First-principles data

## Ge2TeO6 in P-31m
r2SCAN, of the electrons alone, at long wavelengths results
refractive index: 2.418
birefringence Δn: 0.051

## Ca3B2O6 in R-3c
r2SCAN, of the electrons alone, at long wavelengths results
refractive index: 1.736
birefringence Δn: 0.114

## Ca3N2 in R32
r2SCAN, of the electrons alone, at long wavelengths results
refractive index: 2.499
birefringence Δn: 0.226

## Al2MgO4 in I-42m
r2SCAN, of the electrons alone, at long wavelengths results
refractive index: 1.625
birefringence Δn: 0.044
experiment: Al2MgO4 (cubic spinel, Fd-3m): refractive index 1.72 (ceramic)

## CaSeO4 in I41/a
r2SCAN, of the electrons alone, at long wavelengths results
refractive index: 1.763
birefringence Δn: 0.023

## Ag5(HF2)2F8 in C2/m
HSE06, on the structure from r2SCAN, of the electrons alone, at long wavelengths results
refractive index: 1.743
birefringence Δn: 0.551

## beta-cristobalite AlPO4 in F-43m
r2SCAN, of the electrons alone, at long wavelengths results
refractive index: 1.397
birefringence Δn: 0.000
experiment: AlPO4 (berlinite, P3121): refractive index 1.524 (at 589 nm)